Calculated properties

Within r2SCAN+rVV10, the reaction Zr-O + NH3 → Zr-NH2 + H-O of one molecule with one Zr-O bond in a-Zr<sub>2</sub>Al<sub>2</sub>O<sub>7</sub> (at one 2.03 Å bond picked for a low transition state and for a low product, with the attacked Zr bonded to 7 O, and the leaving O to 1 Al and 2 Zr at angles of 104° and 129° to the bond, with the molecule beside it, before it reacts) (remark: a learned potential made the glass; other bonds change too) is found to have a distance from the attacked Zr to the leaving O of 2.05 Å, a distance from the attacked Zr to the molecule's N of 3.19 Å, a distance from the molecule's N to the transferred H of 1.02 Å and a distance from the leaving O to the transferred H of 2.52 Å.